{"formula": "K5Ag2Se2Cl3", "sg": "R-3m", "xc": "rev-vdW-DF2", "magnetic moment per atom [μ_B/atom]": 0.0}
{"formula": "Sc(SO4)Br", "sg": "C2/c", "xc": "r2SCAN+rVV10", "magnetic moment per atom [μ_B/atom]": 0.0}
{"formula": "Pb2HgWO6", "sg": "R3", "xc": "r2SCAN meta-GGA", "magnetic moment per atom [μ_B/atom]": 0.0}
{"formula": "Na3ScThO5", "sg": "Cm", "xc": "r2SCAN meta-GGA", "magnetic moment per atom [μ_B/atom]": 0.0}
{"formula": "cesium rubidium mercury fluoride (Cs2RbHgF5)", "sg": "Amm2", "xc": "r2SCAN meta-GGA", "magnetic moment per atom [μ_B/atom]": 0.0}
{"formula": "CsNdS2", "sg": "P63/mmc", "xc": "r2SCAN+rVV10", "remark": "4f moments left out", "magnetic moment per atom [μ_B/atom]": 0.0}
{"formula": "sodium lithium manganese sulfide (NaLiMnS2)", "sg": "P3m1", "xc": "DFT (PBE)", "magnetic moment per atom [μ_B/atom]": 0.0}
{"formula": "beta-V2O5", "sg": "P21/m", "xc": "r2SCAN+rVV10", "magnetic moment per atom [μ_B/atom]": 0.0}